SrHf₄(AsO₄)₆ [R3̄, #148], at 300 K / r2SCAN / frequency below which phonons contribute 50% of κ_L in 100 nm grains: 50 cm⁻¹ / frequency below which phonons contribute 90% of κ_L in 100 nm grains: 211 cm⁻¹
NdCu₃Fe₄O₁₂ [Im3̄, #204], at 600 K / r2SCAN+U / frequency below which phonons contribute 50% of κ_L in 100 nm grains: 80 cm⁻¹ / frequency below which phonons contribute 90% of κ_L in 100 nm grains: 268 cm⁻¹
SbB3O6 [C2], at 600 K / r2SCAN / frequency below which phonons contribute 50% of κ_L in 100 nm grains: 86 cm⁻¹
BaCuO₂(O₂) [P1̄, #2], at 300 K / r2SCAN / frequency below which phonons contribute 90% of κ_L in 100 nm grains: 128 cm⁻¹